1. Ag3 As2 Ce1 (P-3m1, no. 164): WC density of states within about 0.2 eV of the Fermi level 1.496 states/eV per atom, spin polarisation near the Fermi level 86.52 %, largest spin moment on one atom 0.811 μB
2. La2Pd4GaAl3 (P-4m2), -2.4% uniaxial strain along [001]: vdW-DF density of states within about 0.2 eV of the Fermi level 0.619 states/eV per atom
3. Ag1 Au1 Ni1 Sn1 (P3m1, no. 156): r2SCAN-L density of states within about 0.2 eV of the Fermi level 0.409 states/eV per atom, mean Fermi velocity 5.903 10⁵ m/s
4. As1 Ga1 In1 Sb1 (P3m1, no. 156), on the lattice of InGaPSb: GGA-PBEsol density of states within about 0.2 eV of the Fermi level 0.131 states/eV per atom
5. Al1 Co1 Pt1 (P63/mmc, no. 194): LDA density of states within about 0.2 eV of the Fermi level 0.916 states/eV per atom, spin polarisation near the Fermi level -5.24 %, largest spin moment on one atom 0.397 μB
6. Fe2 Ni3 Pd2 (C2/m, no. 12), -0.8% biaxial strain in the (001) plane: r²SCAN density of states within about 0.2 eV of the Fermi level 0.817 states/eV per atom, spin polarisation near the Fermi level -69.18 %, largest spin moment on one atom 3.098 μB
7. ordered Hf0.5Ti2.5Ge2 (P4/m, no. 83): GGA-PBEsol density of states within about 0.2 eV of the Fermi level 0.809 states/eV per atom
8. Hf5 Te4 (I4/m, no. 87): SCAN density of states within about 0.2 eV of the Fermi level 0.531 states/eV per atom
9. B4 Mn1 (Pnnm, no. 58), +2.25% uniaxial strain along [100], other dimensions held: r²SCAN density of states within about 0.2 eV of the Fermi level 0.118 states/eV per atom, spin polarisation near the Fermi level -19.67 %, largest spin moment on one atom 0.710 μB, energy relative to the unstrained cell 5.873 meV/atom, uniaxial stress, positive in tension 11.67 GPa
10. HfSnSSe3 (Cm): r2SCAN+rVV10 density of states within about 0.2 eV of the Fermi level 0.142 states/eV per atom
11. Re3 Ta1 Ti1 (Fmm2, no. 42), at 20 GPa: r²SCAN density of states within about 0.2 eV of the Fermi level 0.539 states/eV per atom
12. Au4 Co1 Mg3 (I4/mmm, no. 139): r²SCAN density of states within about 0.2 eV of the Fermi level 0.750 states/eV per atom, spin polarisation near the Fermi level -64.63 %, largest spin moment on one atom 1.969 μB